Simulation summary

Within mBEEF, the (100) surface plane of tetragonal In4GaAs4Sb (I-4m2) (8.6-Å-thick slab) (remark: doubtful: it includes the strain energy of another functional's geometry) is found to have an E_surf of 0.47 J/m2.
Ge substituting for C in Cr2GaC MAX phase (P63/mmc) (1 in 8) was studied in r2SCAN (remark: doubtful: the cells may be in different spin or electronic states, so their differences needn't come from the stated change), where its substitutional energy equals 2.26 eV.